## gas-phase DEA channel InF$_3$(py) + e⁻ → F⁻ + InF$_2$(py), py: pyridine
r2SCAN-D4//ωB97X-D3(BJ) results
remark: not checked against measurements
thermodynamic energy threshold E$_{thr}$ at 0 K: 1.45 eV